InGaZnO4 (space group P2/m), W on In's site next to Zn on Ga's site, Ga and Zn ordered in rows, charge 0, spin 1, on the In site with 6 O at a mean 2.19 Å, about Cs symmetry, nucleus: Ga with 5 O at 1.86 to 2.16 Å, 3.6 Å from the atom with the most spin; DD-PBE0 on HSE06 geometries (remark: sensitive to the k-mesh); C_Q(⁶⁹Ga): 15.1 MHz; spin-up minus spin-down electron count in the atom's Voronoi cell: 0.001 electrons
clean m-ZrO2(-111), etch step *ZrF + HF(g) → *ZrF-F + H (on 1 O), where F is shared with Zr (HF splitting its H-F bond; once the site has reacted with 1 HF), simulation cell with a 1.33 nm² cross-section parallel to the surface; HSE06-D3(BJ)//r2SCAN+rVV10 (remark: not checked against measurements; a higher saddle may lie on the way; the saddle covers only a later part of the step; the saddle covers only part of the step); activation barrier in the reverse direction: 0.00 eV
W on Ga's site with added H near the interface of amorphous SiO2 on β-Ga2O3(-201), at a depth of 2.6 Å inside the β-Ga2O3, measured from interface 1; HISS (remark: one site in one model; includes a wider rearrangement of the stack; not checked against measurements); E_bind of H (isolated-atom reference, positive = stable against loss of the atom), same charge 0 with and without the atom: 1.65 eV; binding energy (positive if bound) relative to a free H atom (Fermi level at the CBM of β-Ga2O3): 1.65 eV
polar orthorhombic (Pca21) ZrO2 with Sr on 6.25% of the cation sites and W on 6.25% of the cation sites, stress-free, one quasi-random Zr28Sr2W2O64 cell, uniform polarization reversal with the polar and spacer layers swapping roles; PBEsol (remark: not checked against measurements); switching barrier E_b: 21.1 meV per formula unit; energy of the switched state referenced to the as-built state, dopants staying on the same sites: -5.8 meV per formula unit; c-axis spontaneous polarization, half the polarization change on switching: 52.6 μC cm⁻²
amorphous InZnO_x (In/Zn = 1/1), O atom (bonded to 3 In and 1 Zn; 2.97 Å from the defect) at interstitial H (charge +1; as a hydroxyl; nearest metals In at 2.6 Å, In at 2.7 Å, In at 2.7 Å, In at 2.8 Å and In at 2.9 Å); LAK on r2SCAN geometries (remark: such values missed their lab check; a learned potential made the glass); ¹⁷O NMR quadrupolar coupling parameter C_Q: 1.77 MHz
adsorption system BH2OC(CH3)(CHC(CH3)(O)) on rhodium (100); rev-vdW-DF2 (remark: a lower, chelated state may have been missed; some starts fell apart, so it may be short-lived); max. O-C bond length (adsorbate): 1.40 Å; r_max(C–C), adsorbate-internal bonds: 1.52 Å
amorphous In-Ga-Zn oxide (In:Ga:Zn = 1:4:1), O atom (neighbours In at 2.08 Å (which has 5 O), In at 2.12 Å (5 O), In at 2.12 Å (6 O); 2.32 Å from the defect) at an O vacancy (charge +2; the missing O was bonded to 3 In and 1 Ga; nearest metals In at 2.4 Å, In at 2.5 Å, In at 2.5 Å, Ga at 2.5 Å and Ga at 3.2 Å), 1 eV broadening, energy scale calibrated to ZnO's measured peak; r2SCAN with half a core hole (remark: not checked against measurements; a learned potential made the glass; includes a lasting rearrangement of the glass); O K-edge XANES peak height (absolute cross section, peak 1 of 2): 1.37 Mb; absolute height of the 2nd of 2 peaks in the oxygen K-edge absorption spectrum: 0.93 Mb
otherwise bare GaAs(110), reaction PHC(CH3)3* → PH* + H* + CH2C(CH3)2(g) (β-hydride elimination; the group's β H atom goes to a surface As atom that is three or more bonds from its site) at two bonded surface atoms (Ga-PHC(CH3)3 and As-H), cell cross-section 1.35 nm² parallel to the surface; HSE06-D3(BJ)//r2SCAN+rVV10 (remark: not checked against measurements); reaction energy ΔE_r to the isolated products: 2.47 eV; ΔE_rxn (adsorbed products, before desorption): 2.08 eV; desorption energy of the gaseous product: 0.39 eV